Relaxed structures from a DFT study of an extra O atom in amorphous Ti35Al15N50

They can include metastable forms, forms that only their symmetry keeps from distorting, and reference structures, such as a clean host or a free molecule. Many lattices were held, and may come from another functional. Learned potentials proposed many of the starting structures, and made any amorphous part.

A cell of the glass with one added O atom (18 Al, 60 N, 1 O and 42 Ti atoms), relaxed in r2SCAN:
121
Lattice="10.8072 0.0812 0.0306 0.0777 10.971 -0.2084 0.0383 -0.2111 11.323" pbc="T T T"
Ti 5.76 5.031 -0.072
N 1.561 7.089 -0.094
N 9.186 7.598 -0.055
Ti 9.883 3.969 -0.026
Al 3.462 6.928 -0.014
N 1.019 4.103 0.095
N 7.913 4.723 0.251
N 0.772 1.014 0.48
N 5.288 7.052 0.736
Ti 9.374 1.335 0.774
N 7.244 1.909 0.883
Ti 5.274 2.32 0.907
N 3.212 9.709 1.034
O 3.086 2.702 1.104
Al 2.489 4.492 1.2
Ti 9.248 9.438 1.175
Al 1.618 10.644 1.372
Ti 4.74 10.635 1.542
N 0.389 9.206 1.624
N 5.566 4.197 1.83
Ti 9.12 6.539 1.774
N 9.681 2.954 1.885
Ti 7.674 3.678 1.895
Ti 6.258 8.303 1.968
Ti 1.359 7.507 2.191
N 8.989 0.216 2.343
N 2.913 6.106 2.251
N 8.24 8.206 2.44
Ti 4.819 5.922 2.522
N 4.631 1.444 2.577
Al 2.607 2.111 2.872
N 1.704 3.773 2.919
Ti 10.581 4.276 2.945
N 10.819 6.402 2.903
N 5.97 9.988 3.051
N 1.586 0.532 3.311
N 8.39 5.322 3.256
Ti 7.962 10.092 3.387
Ti 5.025 3.256 3.515
Ti 9.319 1.729 3.643
N 5.688 7.285 3.72
Ti 0.499 10.124 3.899
Al 2.538 5.038 3.955
Ti 7.677 7.119 4.063
N 1.462 8.226 4.07
Ti 5.155 0.593 4.32
N 4.359 4.907 4.356
N 3.58 2.19 4.609
N 10.083 3.391 4.587
Al 7.026 2.28 4.845
Al 0.389 6.837 4.778
N 9.647 0.151 4.944
Ti 5.65 8.958 4.85
N 3.992 10.136 4.946
Ti 8.346 4.476 5.024
N 7.74 8.98 5.011
Ti 2.583 0.599 5.236
Al 5.246 6.165 5.368
N 1.456 5.383 5.47
Ti 2.608 8.821 5.515
N 1.192 10.343 5.828
N 7.09 6.08 5.881
Al 0.199 4.034 5.964
Ti 8.144 10.821 5.95
N 6.083 1.083 6.089
N 10.111 7.556 6.195
Ti 4.401 2.629 6.345
N 3.965 6.885 6.479
Ti 10.649 1.034 6.72
Ti 8.164 7.953 6.675
N 9.437 4.82 6.835
Ti 4.815 10.859 6.755
N 5.792 8.975 6.907
Al 2.696 5.571 6.981
N 3.124 1.182 7.061
N 0.568 2.737 7.223
N 8.853 1.519 7.29
Ti 10.717 9.202 7.279
N 2.268 8.633 7.431
N 3.519 3.945 7.601
Ti 6.975 1.975 7.693
Ti 7.381 5.368 7.741
N 8.618 9.692 7.677
Al 4.258 8.188 7.796
Al 2.228 2.544 7.948
Ti 10.309 6.255 7.979
Ti 2.286 10.546 7.951
Ti 9.552 3.353 8.384
N 1.553 5.88 8.447
N 8.422 6.89 8.406
Ti 6.683 9.913 8.394
N 0.23 0.09 8.456
N 7.61 3.627 8.579
N 4.27 10.35 8.66
Ti 8.986 0.461 9.047
N 10.731 8.138 8.958
Ti 1.883 7.763 9.088
N 6.93 0.835 9.412
Al 3.872 3.777 9.518
Ti 8.838 8.583 9.456
Ti 4.819 1.172 9.624
N 2.821 2.145 9.642
N 10.123 4.968 9.614
N 6.424 5.872 9.584
N 4.027 7.837 9.736
N 1.856 9.624 9.966
N 6.868 8.965 10.087
N 9.508 2.192 10.175
Al 1.201 5.276 10.201
Ti 8.453 5.897 10.228
Al 0.433 -0.132 10.293
N 5.418 3.048 10.333
Al 5.805 7.467 10.267
Ti 7.453 2.608 10.35
Al 3.672 9.659 10.437
N 9.54 10.244 10.65
N 3.561 4.927 10.914
Ti 0.266 8.259 10.967
Ti 6.973 -0.136 11.168
Al 1.844 2.188 11.196
N 4.954 0.211 11.308

A cell of the glass with one added O atom (18 Al, 60 N, 1 O and 42 Ti atoms), relaxed in r2SCAN:
121
Lattice="10.8072 0.0812 0.0306 0.0777 10.971 -0.2084 0.0383 -0.2111 11.323" pbc="T T T"
Al 3.47 6.955 -0.053
N 9.19 7.632 -0.077
N 4.984 0.482 0.03
N 1.024 4.159 0.036
Ti 5.791 5.055 -0.029
Ti 9.821 4.027 0.055
N 7.903 4.765 0.302
N 0.789 0.999 0.469
N 5.281 7.132 0.737
Ti 9.329 1.38 0.797
N 7.293 1.903 0.948
Ti 5.41 2.359 0.949
N 3.168 9.739 0.95
Al 2.359 4.787 1.149
Ti 9.251 9.52 1.161
N 0.407 9.185 1.436
Al 1.584 10.667 1.403
Ti 4.615 10.736 1.515
Ti 9.12 6.603 1.746
N 9.711 2.995 1.906
N 5.54 4.266 1.87
Ti 6.302 8.445 1.856
Ti 7.654 3.703 1.993
N 2.881 6.281 2.246
Ti 1.335 7.601 2.229
N 9.137 0.216 2.428
N 4.271 1.638 2.445
N 8.26 8.292 2.424
Ti 4.831 6.043 2.533
N 1.894 3.787 2.713
N 10.836 6.428 2.881
Ti 10.472 4.367 2.964
N 5.94 10.133 2.973
Al 2.511 2.106 3.119
N 8.444 5.37 3.279
N 1.495 0.549 3.37
Ti 7.929 10.187 3.387
Ti 4.927 3.347 3.54
N 5.786 7.425 3.529
Ti 9.334 1.797 3.663
Al 2.545 5.118 3.876
Ti 0.408 10.222 4.043
Ti 7.68 7.193 4.056
N 1.349 8.304 4.053
Ti 5.063 0.694 4.274
N 4.343 5.097 4.3
N 10.128 3.435 4.616
N 3.515 2.268 4.746
Ti 5.618 8.981 4.737
Al 6.938 2.321 4.809
Al 0.35 6.869 4.771
N 3.968 10.163 4.91
N 9.595 0.261 5.04
Ti 8.315 4.499 5.022
N 7.686 9.081 4.989
Ti 2.534 0.625 5.344
N 1.499 5.405 5.438
Ti 2.522 8.928 5.472
Al 5.451 5.429 5.729
N 7.165 6.225 5.838
Al 0.199 4.072 6.016
N 1.14 10.296 5.95
N 6.013 1.037 6.11
Ti 7.967 -0.028 6.187
N 6.257 3.722 6.172
N 10.059 7.604 6.165
Ti 4.466 2.546 6.441
Ti 7.847 8.051 6.695
Ti 10.606 1.088 6.755
N 9.397 4.838 6.844
Ti 4.758 10.754 6.759
O 4.3 6.278 6.855
N 5.79 8.826 6.904
Al 2.69 5.393 7.027
N 3.075 1.083 7.178
Ti 10.454 9.29 7.23
N 8.797 1.614 7.322
N 0.575 2.779 7.292
N 2.718 8.444 7.298
Ti 6.944 2.134 7.663
N 3.482 3.825 7.705
Ti 7.489 5.328 7.654
N 8.499 9.761 7.708
Al 4.421 7.842 7.75
Ti 10.237 6.403 7.873
Ti 2.206 10.416 7.876
Al 2.221 2.464 8.046
N 1.499 5.872 8.354
N 8.364 6.938 8.382
Ti 6.566 9.936 8.438
N 0.167 0.111 8.473
Ti 9.572 3.366 8.458
N 7.657 3.692 8.693
N 4.308 10.408 8.717
Ti 1.927 7.753 8.93
N 10.717 8.191 8.859
Ti 8.937 0.511 9.069
N 6.904 0.889 9.39
Ti 8.792 8.603 9.455
Al 3.863 3.767 9.613
N 10.072 5.015 9.62
N 6.412 5.883 9.63
Ti 4.853 1.181 9.67
N 4.038 7.788 9.697
N 2.833 2.162 9.787
N 1.816 9.56 9.86
Al 1.063 5.3 10.08
N 6.845 8.995 10.124
N 9.541 2.242 10.229
Ti 8.4 5.899 10.204
Al 0.396 -0.19 10.291
Al 5.811 7.482 10.283
Ti 7.47 2.641 10.377
N 5.436 3.074 10.404
Al 3.63 9.63 10.359
N 9.476 10.29 10.652
Ti 0.278 8.179 10.87
Al 1.565 2.235 11.048
N 3.622 4.916 11.026
N 1.605 6.836 11.092
Ti 7.02 -0.101 11.194

A cell of the glass with one added O atom (18 Al, 60 N, 1 O and 42 Ti atoms), relaxed in r2SCAN:
121
Lattice="10.8903 0.0109 0.2212 0.0112 11.0029 0.2859 0.2182 0.2898 10.8402" pbc="T T T"
N 3.035 0.047 0.465
Ti 5.258 2.346 0.633
Ti 1.247 7.485 0.619
Ti 7.126 7.046 0.703
Ti 4.507 9.877 0.656
N 4.621 4.491 0.786
N 8.09 5.357 0.895
N 0.235 9.295 0.885
N 0.038 6.08 0.974
Ti 4.355 6.621 1.207
Ti 10.283 0.082 1.345
N 1.811 3.754 1.259
N 6.909 9.012 1.275
Ti 7.488 0.591 1.645
N 6.962 2.623 1.709
Ti 8.921 8.873 1.698
Ti 0.268 2.645 1.856
N 9.371 1.709 2.067
N 4.18 8.484 2.051
Al 2.67 0.691 2.189
N 4.048 1.934 2.232
Ti 6.536 4.626 2.246
Ti 9.387 5.515 2.311
Ti 3.591 3.898 2.443
Ti 1.282 5.388 2.466
N 6.021 6.659 2.575
Al 5.91 8.76 2.838
N 0.971 1.175 2.994
N 1.408 7.417 3.011
N 9.142 7.398 3.04
N 8.772 10.346 3.033
Ti 5.728 2.169 3.326
Ti 8.454 2.927 3.268
N 10.65 4.127 3.423
Al 2.88 8.499 3.365
N 6.084 10.916 3.381
Ti 9.868 0.581 3.835
N 5.137 4.049 3.819
N 2.663 4.944 3.882
Ti 7.408 6.747 3.949
N 2.93 10.336 3.853
N 8.114 4.886 3.967
Ti 4.634 5.987 4.069
Al 10.676 7.937 4.065
Al 4.558 11.033 4.447
Al 7.475 10.249 4.46
N 6.798 8.565 4.554
N 7.237 2.228 4.713
Ti 0.463 2.656 4.718
N 10.79 9.643 4.799
Al 1.364 10.757 4.839
Al 9.845 4.959 4.949
N 3.486 7.586 4.956
Ti 1.89 6.271 5.062
Ti 6.626 4.142 5.213
Ti 3.454 3.818 5.426
N 10.66 6.574 5.422
N 6.068 6.112 5.644
N 10.684 0.931 5.809
N 2.053 2.489 5.902
Ti 5.992 1.413 6.016
Ti 8.806 2.128 6.031
N 8.172 10.864 6.074
Al 6.616 7.85 6.241
N 10.258 3.737 6.257
Ti 3.517 9.092 6.318
N 4.795 10.68 6.275
Al 9.906 10.135 6.357
N 4.906 2.988 6.591
N 2.085 10.489 6.614
Ti 3.481 1.209 6.674
Ti 4.185 6.518 6.746
N 2.657 5.266 6.751
N 7.755 3.828 6.913
Al 9.986 6.966 7.098
Ti 1.027 1.065 7.244
Ti 1.103 4.033 7.171
N 8.054 7.146 7.291
N 5.227 8.314 7.347
Ti 6.938 5.506 7.609
Al 7.87 0.299 7.651
N 2.72 7.844 7.672
N 10.128 8.808 7.659
N 5.978 0.902 7.981
Ti 1.159 9.159 7.951
Ti 3.974 3.983 8.141
Al 5.573 10.017 8.066
Ti 9.41 3.943 8.216
Ti 6.798 2.769 8.421
N 5.025 5.631 8.394
N 10.669 5.711 8.367
N 2.783 1.245 8.534
N 11.034 2.698 8.513
Al 8.434 8.384 8.614
Ti 1.825 6.427 8.682
N 7.331 9.787 8.83
N 0.421 10.766 8.916
N 2.248 4.382 9.24
Ti 4.424 7.765 9.233
N 7.529 4.773 9.344
Ti 4.569 1.102 9.395
N 8.427 2.436 9.419
Ti 9.932 1.293 9.46
N 0.721 7.841 9.543
N 5.085 3.058 9.551
N 4.517 9.734 9.644
Al 0.874 3.346 9.93
Ti 1.811 0.375 10.029
Al 5.835 5.179 10.041
Ti 10.459 9.37 10.226
Ti 10.133 6.33 10.35
N 8.938 7.987 10.404
N 3.05 6.868 10.459
N 5.865 7.106 10.454
O 10.257 4.234 10.637
Al 7.355 10.398 10.584
N 0.667 1.713 10.816
Al 2.99 4.99 10.845
N 6.078 0.678 10.937
Ti 8.323 3.773 10.985
N 9.07 10.948 11.106

A cell of the glass with one added O atom (18 Al, 60 N, 1 O and 42 Ti atoms), relaxed in r2SCAN:
121
Lattice="10.9604 0.0214 -0.0928 0.0251 11.1713 -0.1283 -0.0965 -0.1298 11.0848" pbc="T T T"
Al 9.063 9.39 0.073
Ti 7.643 7 0.24
N 3.243 3.544 0.265
Ti 4.197 11.012 0.299
Al 10.344 4.791 0.496
N 10.899 1.193 0.633
N 6.03 4.015 0.598
N 10.885 9.236 0.609
Ti 6.944 0.357 0.676
Ti 1.947 1.842 0.678
N 5.751 9.769 0.679
N 9.233 6.184 1.134
Ti 4.794 7.867 1.082
N 2.512 0.038 1.331
Ti 1.888 9.29 1.378
N 7.91 2.007 1.532
Al 9.753 2.387 1.532
N 4.001 5.947 1.519
N 8.561 10.605 1.468
N 5.18 1.211 1.557
N 1.032 7.296 1.835
Ti 10.572 10.963 1.754
Ti 7.171 9.163 1.891
N 10.436 3.963 2.214
Ti 3.204 4.085 2.177
N 6.455 7.351 2.172
Ti 10.064 7.673 2.223
Ti 6.272 2.835 2.297
N 3.571 8.635 2.547
N 1.951 2.485 2.582
Ti 2.633 6.814 2.615
Ti 5.756 5.602 2.698
Al 9.097 5.15 2.756
Al 2.274 0.717 3.104
N 7.393 4.467 3.06
Ti 8.085 0.733 3.172
N 1.086 10.383 3.227
Al 5.279 0.399 3.284
N 9.915 1.215 3.266
N 4.668 3.805 3.36
Al 0.845 3.658 3.516
N 6.332 10.049 3.507
N 2.062 5.153 3.657
N 9.269 8.892 3.722
N 10.108 6.338 3.817
Ti 5.158 8.338 3.913
N 6.461 1.745 4.069
Ti 2.439 9.122 4.136
N 3.736 0.775 4.261
N 4.953 6.338 4.391
Al 10.778 9.829 4.472
Al 7.761 9.528 4.637
Ti 0.935 6.562 4.836
Ti 4.633 2.675 4.877
Ti 7.393 3.703 4.873
Al 3.467 5.326 4.925
Al 10.17 1.614 5.067
N 0.964 8.468 5.248
N 0.412 3.076 5.255
Ti 9.048 7.212 5.317
N 8.269 11.119 5.345
N 8.147 5.467 5.523
N 3.916 9.258 5.483
N 6.904 8.16 5.557
N 8.729 2.617 5.812
Ti 6.406 6.286 5.785
Al 3.756 -0.006 5.943
N 10.845 0.028 5.896
Ti 6.861 1.172 5.955
Ti 9.839 4.505 6.017
N 3.379 3.777 6.065
N 6.041 3.162 6.231
N 2.662 6.431 6.243
N 10.763 6.233 6.396
Ti 1.775 2.795 6.582
N 5.421 0.087 6.719
Al 3.058 8.144 6.705
N 9.375 8.766 6.733
Ti 5.731 9.236 6.857
N 2.462 0.886 7.017
Ti 9.328 10.762 6.955
Ti 0.178 8.001 7.14
Al 1.115 10.846 7.244
Al 2.804 5.08 7.419
N 6.096 5.766 7.57
Ti 8.352 2.759 7.801
N 1.821 9.145 7.789
N 1.277 4.159 7.877
N 9.293 4.476 7.906
Ti 5.408 3.698 7.988
N 4.443 8.181 8.079
N 7.005 9.794 8.28
N 9.331 1.288 8.448
Ti 10.771 5.578 8.426
Al 7.73 5.452 8.543
Ti 8.749 8.445 8.643
Ti 5.528 0.461 8.699
Al 4.94 6.55 8.731
N 4.355 2.203 8.871
Ti 2.867 0.994 9.01
N 7.027 3.736 9.009
N 3.78 5.075 8.997
N 10.733 7.542 8.996
Al 3.147 9.03 9.14
Ti 7.97 0.041 9.362
N 4.105 10.567 9.419
N 9.601 10.098 9.465
Ti 0.491 9.363 9.556
Ti 10.759 0.913 9.707
N 1.367 2.052 9.78
Ti 1.966 3.936 9.793
Ti 5.986 8.976 9.9
N 6.592 1.388 10.125
N 5.568 6.913 10.447
N 0.617 5.158 10.468
N 2.178 8.41 10.574
Ti 7.456 2.956 10.846
Ti 4.778 2.247 10.893
O 9.352 3.291 10.928
Ti 0.62 7.168 10.907
Ti 4.541 5.031 10.976
